{"formula": "SnGeIn4Se8", "sg": "R3m", "case": "neutral In-on-Se antisite (next to 1 Ge and 3 In), 28-atom cell", "xc": "r2SCAN", "mean outward shift of the defect site's first shell of neighbours [Å]": 0.069, "largest shift of a host atom [Å]": 0.985}
{"formula": "InGa4Al2As7", "sg": "R3m, No. 160", "case": "V_As× (site 3 of 7), 42-atom cell", "xc": "r2SCAN", "mean outward shift of the defect site's first shell of neighbours [Å]": -0.207, "largest shift of a host atom [Å]": 0.554}
{"formula": "In3AlP2As2", "sg": "P3m1", "case": "neutral As vacancy (next to 4 In), 32-atom cell", "xc": "r2SCAN", "mean outward shift of the defect site's first shell of neighbours [Å]": -0.119, "largest shift of a host atom [Å]": 0.620}
{"formula": "rorisite (CaFCl)", "sg": "P4/nmm", "case": "neutral F vacancy, under +1.2% of biaxial strain in the (001) plane, 24-atom cell", "xc": "PBEsol", "mean outward shift of the defect site's first shell of neighbours [Å]": 0.027, "largest shift of a host atom [Å]": 0.028}
{"formula": "VPd4Cu3", "sg": "Pmma, No. 51", "case": "neutral vanadium on the Pd site (site 1 of 2), 32-atom cell", "xc": "r2SCAN", "mean outward shift of the defect site's first shell of neighbours [Å]": -0.010, "largest shift of a host atom [Å]": 0.065}
{"formula": "LaHCl2", "sg": "R3m, No. 160", "case": "V_Cl× (site 2 of 2), 28-atom cell", "xc": "rVV10", "mean outward shift of the defect site's first shell of neighbours [Å]": -0.025, "largest shift of a host atom [Å]": 0.096}
{"formula": "MgZn7O8", "sg": "C2, No. 5", "case": "V_O× (site 3 of 4), 32-atom cell", "xc": "r2SCAN", "mean outward shift of the defect site's first shell of neighbours [Å]": -0.161, "largest shift of a host atom [Å]": 0.256}
{"formula": "Cu2ZnI4", "sg": "I-42m, No. 121", "case": "V_I×, 35-atom cell", "xc": "r2SCAN", "mean outward shift of the defect site's first shell of neighbours [Å]": 0.326, "largest shift of a host atom [Å]": 0.708}
{"formula": "La2FeAlO6", "sg": "R-3, No. 148", "case": "Fe_Al×, 40-atom cell", "xc": "r2SCAN", "remark": "not the ground state", "mean outward shift of the defect site's first shell of neighbours [Å]": 0.079, "largest shift of a host atom [Å]": 0.131}
{"formula": "Heusler NbCo2Al", "sg": "Fm-3m", "case": "neutral Al vacancy, 32-atom cell", "xc": "r2SCAN", "mean outward shift of the defect site's first shell of neighbours [Å]": 0.014, "largest shift of a host atom [Å]": 0.047}
{"formula": "ZrCo4Au", "sg": "F-43m", "case": "neutral Zr vacancy, 24-atom cell", "xc": "r2SCAN", "mean outward shift of the defect site's first shell of neighbours [Å]": -0.036, "largest shift of a host atom [Å]": 0.051}
{"formula": "InBPAs", "sg": "Pmm2, No. 25", "case": "P_As×, 32-atom cell", "xc": "r2SCAN", "remark": "doubtful: the result may have an error that comes from the set-up or the analysis", "mean outward shift of the defect site's first shell of neighbours [Å]": -0.091}